formula & space group & method & bulk modulus B$_0$ [GPa] \\
\hline
rhombohedral Ca$_2$MgCdAs$_2$Te & R3m & r2SCAN+rVV10 & 52 \\